DFT results

| crystal | space group | system | functional | result |
|---|---|---|---|---|
| TiNbN2 (titanium niobium nitride) | P-6m2, no. 187 | - | DFT (PBE) | DOS near E_F (about ±0.2 eV) 0.455 states/eV per atom; Fermi-surface average of v_F 2.229 10⁵ m/s; spin polarization near the Fermi level -20.46 %; highest spin magnetic moment among all atomic sites 0.422 μB |
| Re2S3Se3W | - | isolated sheet, biaxial in-plane strain ε = +1% | DFT (PBEsol) | energy difference ΔE with respect to the unstrained lattice 2.313 meV per atom; mean in-plane 2D stress (positive = tensile) 1.293 N/m |